Simulation summary

| formula | space group | case | theory | remark | result |
|---|---|---|---|---|---|
| MnAu3 | - | (100) film, about 8 Å thick, with Ag for the outermost Au | HSE12s | - | net spin moment 1.16 Bohr magnetons per atom |
| orthorhombic Ni3Fe2Mn5(110) slab | Cmmm, no. 65 | 9.3 Å film | DFT-HSE06 | doubtful: it includes the strain energy of another functional's geometry | specific surface energy 2.10 J/m2 |
| orthorhombic AgSbSe(010) slab | Pnma, no. 62 | 8.6 Å film | MS-B86bl | - | work function φ 4.76 eV |
| LaAu3As2 | P-1 | - | BEEF-vdW | - | density of states within about 0.4 eV of the Fermi energy 0.202 states/eV per atom |
| PbSn2SSe2 | I4/mmm | (110) surface, 14.8 Å film | sX-LDA | - | E_vac − E_VBM 4.15 eV |
| δ′-dititanium nitride | - | Cd_Ti, 1 in 20 | r2SCAN+rVV10+SOC | doubtful: it includes the strain energy of another functional's geometry | energy of substitution 3.60 eV |
| rhombohedral YO (yttrium monoxide) | R-3m, no. 166 | neutral V_Y (6-fold site), 28-atom cell, Y-rich | PET-OMat-S (machine-learned potential) | - | E_form 4.95 eV |
| trigonal PtIr2(0001) slab | P-3m1, no. 164 | 13.4 Å film | DFT-r2SCAN | - | work function φ 5.69 eV |
| tetragonal WSnCdO6(100) slab | P4_2nm, no. 102 | 7.3 Å film | DFT-PBEsol | - | E_vac − E_CBM 5.19 eV |
| Zn5Pd2 | - | (100) slab, about 13 Å thick | DFT-PBEsol | - | density of states within about 0.2 eV of the Fermi energy 0.369 states/eV per atom |
| monoclinic AgIBr2(100) slab | C2/m, no. 12 | 7.4 Å film | DFT-HSE06 | - | calculated direct band gap 1.813 eV |
| hexagonal Sn3Co2 | P6_3/mmc, no. 194 | - | OFR2 | doubtful: it includes the strain energy of another functional's geometry | E_f -0.02 eV atom⁻¹ |
| monoclinic ZrHf4S4Se6 | Cm, no. 8 | two-dimensional structure, 1 layer | r2SCAN+D3(BJ) | - | cleavage energy Ecl 0.34 J/m2 |
| orthorhombic SnCdTlKTe4(001) slab | I222, no. 23 | 12.7 Å film | DFT-r2SCAN | - | specific surface energy 0.18 J/m2 |
| tetragonal PdRh2La2(101) slab | P4/mbm, no. 127 | 6.9 Å film | DFT-r2SCAN | - | specific surface energy 1.00 J/m2 |
| tetragonal Ir5MoV4(101) slab | P4/mmm, no. 123 | 10.8 Å film | DFT-PBEsol | - | work function φ 4.51 eV |